Q: What does PBE0-D3(BJ) give for gaseous WF5(NHtBu)?
A: The shortest W-F distance, centre to ligand is 1.836 Å, the r_max(W–F), central atom to ligand is 1.871 Å, the R(W-N), central atom-ligand is 1.923 Å, the q(W) of the central atom, IAO is 2.33 e and the central-atom W charge from Bader charge analysis is 3.40 e.